Crystal; System; Theory; Remark; Result
amorphous Ta2O5 with 4.7 OH per 100 Å² of surface; reaction HfCp2Cl2 → HfC10H10Cl* + Cl* (HfCp2Cl2 = dichlorobis(cyclopentadienyl)hafnium), lateral cell area: 1.27 nm²; r²SCAN+rVV10; "one patch of a glass that a learned potential made; the slab has a lower form"; "Bader partial charge on the reacting Ta atom in the transition-state structure 3.00 e; Bader partial charge on the reacting O atom in the transition-state structure -1.24 e; Bader partial charge on the reacting Hf atom in the transition-state structure 2.28 e; Bader partial charge on the reacting Cl atom in the transition-state structure -0.69 e"
amorphous Al2O3 with 7.2 OH per 100 Å² of surface; "reaction O-H* + Hf(NMe2)4 → O-Hf(NMe2)3* + HNMe2 (Hf(NMe2)4 = tetrakis(dimethylamido)hafnium) at a full inhibitor layer of acetylacetone (enol) (bound by Hacac + OH* → C5H7O2* + H2O; 3.6 per nm²), lateral cell area: 1.11 nm²"; rev-vdW-DF2//r²SCAN+rVV10; "not checked against measurements; from a constrained structure, not a true saddle; one patch of a glass that a learned potential made; the slab has a lower form"; "ETS relative to the separated reactants 1.32 eV; activation barrier from the adsorbed state 1.90 eV"